DFT results

## Hf₃InB₅ in P6̄m2
PBEsol results
mean surface energy of the equilibrium shape: 1.08 J/m²
share of the equilibrium shape on its main form of face: 73 %
elongation of the equilibrium shape: 1

## Ta₄Pt₅Ge₅ in I4̄
r2SCAN results
bulk modulus: 168 GPa

## Cu2ZnSiSeS3 in Cm
r2SCAN results
calculated band gap: 1.4 eV

## Pt₃BiSb₂(150) surface in Cmcm
PBEsol results
work function: 4.5 eV

## Pt₃Sn₅Ge in I4̄m2
r2SCAN results
volume: 22 Å³ per atom

## Rb₁₁SbTe₄(211) surface in I4/m
r²SCAN+rVV10 results
semilocal ionisation energy: 2.03 eV
semilocal electron affinity: 1.01 eV

## VMoO5 in P4/n
r²SCAN+U+rVV10 results
bulk modulus: 38 GPa

## ThZrBi(112) surface in I4/mmm
PBEsol results
surface energy: 1.2 J/m²

## CsGaTeS in Cc
r2SCAN results
density: 4.03 g/cm³
energy above competing phases: 33 meV/atom
cohesive energy: 3.23 eV/atom

## Hf₁₂N₁₃ in P31m
r2SCAN results
net moment: 0.0 μB per atom

## PdPtIn₂ in Fm3̄m, compare: mixture
LDA results
volume in LDA: 16.79 Å³ per atom
formation energy in LDA: -0.489 eV per atom

## ScAl in P4, neutral Sc vacancy (VSc)
r2SCAN results
change of the net moment by a vacancy: 0.21 μB